Simulation summary

hexagonal Pd2Ge, (10-10)-plane biaxial strain: +3% by PET-OMat-S (machine-learned potential) -> total energy per atom referenced to zero strain 9.229 meV/atom, ⟨σ_∥⟩ (tension positive) 2.946 GPa
monoclinic WMoS3Se (space group Cm, No. 8), (100)-plane biaxial strain: -3% by PET-MAD-S 1.6+D3(BJ) (machine-learned potential) -> total energy per atom referenced to zero strain 29.09 meV/atom, ⟨σ_∥⟩ (tension positive) -8.505 GPa